At the r2SCAN meta-GGA level, Ge3NiPd2Ti3 (Amm2) (+3% strain applied along the [100] axis) shows a longest center-to-vertex distance in the Pd coordination polyhedron of 3.070 Å and a mean transverse normal strain of -0.974 %. According to HSE06 hybrid DFT, KRb3Pd2H4 (Amm2) (-0.8% uniaxial strain along [010]) has a longest center-to-vertex distance in the Pd coordination polyhedron of 1.710 Å and a mean transverse normal strain of 0.158 %.